First-principles data

* Bi3 Mn6 S1 Se2 (space group C2/m): GGA-PBEsol (remark: not the ground state) energy of mixing from Mn2BiS and Mn2BiSe in the R-3m structure -9.083 meV/atom, Poisson's ratio (Hill average) 0.314, longitudinal speed of sound in a polycrystal 3.894 km/s, transverse speed of sound in a polycrystal 2.028 km/s, elastic Debye temperature 254.9 K